Formula & Symmetry & Theory & Average vacancy-set energy [eV] \\
\hline
G-phase Ni$_{16}$Sc$_6$Si$_7$ & - & DFT (r2SCAN) & 1.73 \\
hexagonal TmMnGe (thulium manganese germanide) & P$\bar{6}$2m & DFT (r2SCAN) & 1.31 \\
tetragonal SrLa$_2$Fe$_6$Si$_6$ (strontium lanthanum iron silicide) & I4/mmm & DFT (r2SCAN) & 2.01 \\
tetragonal Ir$_3$Si (iridium silicide) & I4/mcm & DFT (r2SCAN) & 1.66 \\
orthorhombic Zr-Cu-Al compound ZrCu$_7$Al$_5$ & Imm2 & DFT (r2SCAN) & 1.49 \\
CsAu3Si2 & Pmmn & DFT (r2SCAN) & 1.04 \\
orthorhombic Dy-Cd compound Dy$_3$Cd$_5$ & Cmmm & DFT (r2SCAN) & 1.07 \\
orthorhombic Hf-Ga-Al compound Hf$_2$Ga$_2$Al & Fdd2 & DFT (r2SCAN) & 2.07 \\
TiRh4Be3 & P4/mmm & DFT (r2SCAN) & 2.08 \\
tetragonal Ta-Ga compound Ta$_5$Ga$_3$ & I4/mcm & DFT (r2SCAN) & 2.48 \\
cubic Mn-Ga compound MnGa$_4$ & Im$\bar{3}$m & DFT (r2SCAN) & 1.86 \\
hexagonal Ba$_2$Mg$_6$Si$_3$ (barium magnesium silicide) & P$\bar{6}$2m & DFT (r2SCAN) & 1.35 \\